{"compound": "MgSnP2O8", "space_group": "C2/m", "system": "-1% biaxial strain in the (100) plane", "method": "PBEsol", "V/N [A^3/atom]": 11}
{"compound": "tetragonal GaInZnSe4", "space_group": "I-4", "method": "PBEsol", "remark": "doubtful", "average ε∞": 8.251, "static refractive index n(0) averaged over directions": 2.873}
{"compound": "tetragonal PdCuAs", "space_group": "P4/nmm", "method": "PET-MAD-S 1.6 (machine-learned potential)", "remark": "doubtful: the cell is unstable against strain in DFT", "c44 [GPa]": 2.19, "ν (Hill average)": 0.448}
{"compound": "cubic InRhRuTi", "space_group": "F-43m", "method": "revTPSS", "formation energy per atom [eV/atom]": -0.6}
{"compound": "ZnPbF6", "space_group": "R-3", "method": "AM05", "lowest zone-center optical phonon frequency (negative if imaginary) [cm⁻¹]": 98.20}
{"compound": "LaPdAs", "space_group": "F-43m", "method": "HSE06", "mass density [g/cm³]": 7.435, "average nearest-neighbor distance [angstrom]": 2.853, "unit-cell edge length a [angstrom]": 6.589, "mean distance d_avg of the 4 nearest atoms from the As site [angstrom]": 2.853}
{"compound": "Sr6S5Se", "space_group": "C2/m", "method": "PBEsol", "harmonic average of the effective mass of holes over crystal directions [mₑ]": 0.486, "Hill-averaged shear modulus GH [GPa]": 33.57, "E_VRH [GPa]": 82.80, "ν (Hill average)": 0.233, "longitudinal sound speed in the polycrystalline material [km s⁻¹]": 4.971}
{"compound": "trigonal ZnCo2Ge2", "space_group": "P-3m1", "method": "SevenNet-l3i5 (machine-learned potential)", "c44 [GPa]": 30.87, "ν (Hill average)": 0.344, "longitudinal sound speed in the polycrystalline material [km s⁻¹]": 4.936, "aggregate shear-wave velocity VS [km s⁻¹]": 2.404, "Debye temperature derived from elastic moduli [K]": 334.9}